Computed values

trigonal CrSnInF6 [P3] by rVV10 -> magnetic moment per atom 0.33 μB per atom
trigonal Mo3VS2Se6 [P3m1] by rVV10 -> magnetic moment per atom 0.08 μB per atom
orthorhombic AlMn3V2 [Cmmm], +1.6% uniaxial strain parallel to [100] by TM (remark: doubtful) -> magnetic moment per atom 0.49 μB per atom
triclinic ReLi2Br4Cl2 [P-1] by r²SCAN+rVV10 (remark: not the ground state) -> magnetic moment per atom 0.33 μB per atom
Co2AlSi [Fm-3m], +1.6% biaxial strain in the (110) plane by LDA -> magnetic moment per atom 0.23 μB per atom
tetragonal MnCoCaGe2 [I-4m2] by r2SCAN (remark: doubtful) -> magnetic moment per atom 0.46 μB per atom
MnNi2CuN [P4/mmm] by PBEsol (remark: not the ground state) -> magnetic moment per atom 0.67 μB per atom
TaFeIr2 [I-4m2] by HSE12s (remark: not the ground state) -> magnetic moment per atom 0.94 μB per atom
tetragonal Zn3Co [I4/mmm], with the lattice vectors of CoPt3 by PBEsol -> magnetic moment per atom 0.20 μB per atom
monoclinic AlMoOCl4 [C2/m] by HSE06 (remark: doubtful) -> magnetic moment per atom 0.08 μB per atom
orthorhombic TaVO4 [F222] by HISS (remark: not the ground state) -> magnetic moment per atom 0.00 μB per atom
tetragonal Rh4Cr [I4/m], -0.5% uniaxial strain parallel to [100] by r2SCAN -> magnetic moment per atom 0.35 μB per atom